First-principles data

| compound | space group | system | theory | remark | density of states within about 0.2 eV of the Fermi level [states/eV per atom] |
|---|---|---|---|---|---|
| Ca₄Se₃ | No. 166 | - | r2SCAN meta-GGA | - | 0.138 |
| TaV5Rh2 | P-4m2 | +2% biaxial strain in the (001) plane, other dimensions held | PBEsol+SOC | doubtful: the average over energy may be far from the value at the Fermi level itself, and can even change the other way | 0.877 |